Calculated properties

near-interface V_Si at SiO2/4H-SiC(11-20), at a depth of 2.3 Å in the 4H-SiC from interface 1, site bound to 4 C
functional: HISS
remark: one site in one model; the defect moves or rebonds away from this site; the same calculation in HSE06 missed its lab check
defect level (-1/-2) above E_V of 4H-SiC: 3.02 eV